gaseous MoO2Cl2(OMe2), name: dichloro(dimethyl ether)dioxomolybdenum by binary-encounter-Bethe (BEB) theory on G0W0 levels//ωB97X-D3(BJ) (remark: not checked against measurements) -> total electron-impact ionization cross section at 12 eV 0.134 Å², total electron-impact ionization cross section at 15 eV 2.05 Å², total electron-impact ionization cross section at 20 eV 6.74 Å², total electron-impact ionization cross section at 30 eV 13.6 Å², total electron-impact ionization cross section at 50 eV 19.7 Å², total electron-impact ionization cross section at 70 eV 21.4 Å²
gaseous NbFCl4, name: tetrachlorofluoroniobium by binary-encounter-Bethe (BEB) theory on G0W0 levels//ωB97X-D3(BJ) (remark: not checked against measurements) -> total electron-impact ionization cross section at 12 eV 0.0727 Å², total electron-impact ionization cross section at 15 eV 1.88 Å², total electron-impact ionization cross section at 20 eV 6.31 Å², total electron-impact ionization cross section at 30 eV 12.3 Å², total electron-impact ionization cross section at 50 eV 17.2 Å², total electron-impact ionization cross section at 70 eV 18.3 Å²
gaseous ZnCl(O2CH), name: chloro(formato)zinc by binary-encounter-Bethe (BEB) theory on Hartree-Fock orbitals with an ωB97M-V threshold (remark: not checked against measurements) -> total electron-impact ionization cross section at 12 eV 0.0618 Å², total electron-impact ionization cross section at 15 eV 0.869 Å²
gaseous GeFCl2, name: dichlorofluorogermyl radical by binary-encounter-Bethe (BEB) theory on G0W0 levels//ωB97X-D3(BJ) (remark: not checked against measurements) -> total electron-impact ionization cross section at 12 eV 0.114 Å², total electron-impact ionization cross section at 15 eV 1.12 Å², total electron-impact ionization cross section at 20 eV 3.54 Å², total electron-impact ionization cross section at 30 eV 7.00 Å², total electron-impact ionization cross section at 50 eV 9.89 Å², total electron-impact ionization cross section at 70 eV 10.5 Å²